Computed values

With LAK, we obtain for NiAs-type FeTe (relaxed from Pnma) (remark: doubtful: it includes the strain energy of another functional's geometry) an energy of formation of 0.44 eV per atom.
With PBE+U, we obtain for Ag₂FeAs₂O₇ (Imma, no. 74) a net moment of 0.00 μB per atom.